DFT results

r2SCAN run on boron dopant replacing silicon at film site 8, next to 7 Ti and 1 Si atoms, in sample 1 of an amorphous Ti0.50Si0.50 contact to silicon finished: extra volume due to the impurity atom = -6.39 Å³, residual energy after dopant removal = 0.00040 eV, absolute residual volume change after dopant removal = 0.25 Å³
r2SCAN run on sample 1 of the contact of amorphous Ti0.50Ge0.50 on germanium with Ge replaced by B at plane 2, site 2 (4 Ge neighbours) finished: extra volume due to the impurity atom = -17.2 Å³, residual energy after dopant removal = 0.00054 eV, absolute residual volume change after dopant removal = 0.16 Å³
r2SCAN run on Al-for-Ge substitution at site 3 in plane 1 of the a-Ti0.33(Si,Ge)0.67-on-Si0.5Ge0.5 contact (coordination 2 Ti + 1 Ge + 2 Si, sample 3) finished: extra volume due to the impurity atom = 0.0229 Å³, residual energy after dopant removal = 0.00053 eV, absolute residual volume change after dopant removal = 0.080 Å³
r2SCAN run on sample 2 of the contact of amorphous Pt0.50Si0.50 on silicon with Si replaced by Sb at plane 2, site 4 (4 Si neighbours) finished: extra volume due to the impurity atom = 10.0 Å³, residual energy after dopant removal = 0.00070 eV, absolute residual volume change after dopant removal = 0.34 Å³
r2SCAN run on S substituting for Ge in atomic layer 1 (site 7, coordinated by 3 Ti, 2 Ge and 1 Si) in wide sample 3 of the interface between Si0.5Ge0.5 and amorphous Ti0.50(Si,Ge)0.50 finished: extra volume due to the impurity atom = 3.32 Å³, residual energy after dopant removal = 0.0010 eV, absolute residual volume change after dopant removal = 0.26 Å³
r2SCAN run on gallium substituted for silicon at site 6 (next to 2 Ti and 4 Si) in atomic layer 2 of wide sample 3 of an amorphous Ti0.50Si0.50 contact on silicon finished: extra volume due to the impurity atom = 5.39 Å³, residual energy after dopant removal = 0.0015 eV, absolute residual volume change after dopant removal = 0.063 Å³
r2SCAN run on Ga substituting for Ge in the amorphous Ti0.50(Si,Ge)0.50 contact film on Si0.5Ge0.5 (site 15 with 5 Ti, 2 Ge and 2 Si neighbors, wide sample 4) finished: extra volume due to the impurity atom = -1.48 Å³, residual energy after dopant removal = 3e-05 eV, absolute residual volume change after dopant removal = 0.00053 Å³
r2SCAN run on P-doped a-Ti0.50(Si,Ge)0.50/Si0.5Ge0.5 contact (sample 4, dopant on Ge site 3 of the film, next to 4 Ti, 2 Ge and 1 Si) finished: extra volume due to the impurity atom = -1.37 Å³, residual energy after dopant removal = 0.00097 eV, absolute residual volume change after dopant removal = 0.49 Å³
r2SCAN run on sample 1 of the contact of amorphous Ti0.33Si0.67 on silicon with Si replaced by P at plane 5, site 2 (4 Si neighbours) finished: extra volume due to the impurity atom = -0.876 Å³, residual energy after dopant removal = 0.00082 eV, absolute residual volume change after dopant removal = 0.21 Å³
r2SCAN run on As for Si in plane 3 (site 2, with 2 Ge and 2 Si as neighbours) at a contact of amorphous Ti0.50(Si,Ge)0.50 on Si0.5Ge0.5, sample 12 finished: extra volume due to the impurity atom = 3.01 Å³, residual energy after dopant removal = 0.0019 eV, absolute residual volume change after dopant removal = 0.23 Å³
r2SCAN run on Se-for-Ge substitution at plane 3, site 5 (2 Ge + 2 Si coordination) in wide sample 7 of the a-Ti0.50(Si,Ge)0.50-on-Si0.5Ge0.5 contact finished: extra volume due to the impurity atom = -2.37 Å³, residual energy after dopant removal = 0.00046 eV, absolute residual volume change after dopant removal = 0.26 Å³
r2SCAN run on sample 14 of the contact of amorphous Ti0.50Si0.50 on silicon with Si replaced by Al at plane 2, site 1 (4 Si neighbours) finished: extra volume due to the impurity atom = -2.62 Å³, residual energy after dopant removal = 0.00011 eV, absolute residual volume change after dopant removal = 0.10 Å³
r2SCAN run on B_Si at the a-Ti0.50(Si,Ge)0.50/Si0.5Ge0.5 contact (sample 4, plane 2, site 1, neighbours: 3 Ge, 1 Si) finished: extra volume due to the impurity atom = -10.6 Å³, residual energy after dopant removal = 0.00090 eV, absolute residual volume change after dopant removal = 0.37 Å³
r2SCAN run on Sn for Si in the film (site 1, with 6 Ti and 2 Si as neighbours) at a contact of amorphous Ti0.50Si0.50 on Si, sample 11 finished: extra volume due to the impurity atom = 4.79 Å³, residual energy after dopant removal = 0.00075 eV, absolute residual volume change after dopant removal = 0.041 Å³
r2SCAN run on Se dopant occupying Si site 2 in plane 2 of an amorphous Ti0.50Si0.50 contact to Si (2 Ti and 3 Si nearest neighbors, sample 14) finished: extra volume due to the impurity atom = 14.4 Å³, residual energy after dopant removal = 0.65 eV, absolute residual volume change after dopant removal = 17 Å³
r2SCAN run on Sb dopant occupying Si site 4 in plane 2 of an amorphous Ti0.50Si0.50 contact to Si (2 Ti and 3 Si nearest neighbors, sample 23) finished: extra volume due to the impurity atom = 8.14 Å³, residual energy after dopant removal = 7e-05 eV, absolute residual volume change after dopant removal = 0.040 Å³
r2SCAN run on In dopant occupying Si site 4 in plane 3 of an amorphous Ti0.50Si0.50 contact to Si (1 Ti and 4 Si nearest neighbors, sample 9) finished: extra volume due to the impurity atom = 9.02 Å³, residual energy after dopant removal = 5e-05 eV, absolute residual volume change after dopant removal = 0.012 Å³
r2SCAN run on As dopant occupying Si site 3 in plane 1 of an amorphous Ti0.62Si0.38 contact to Si (4 Ti and 3 Si nearest neighbors, sample 2) finished: extra volume due to the impurity atom = -1.32 Å³, residual energy after dopant removal = 0.20 eV, absolute residual volume change after dopant removal = 2.7 Å³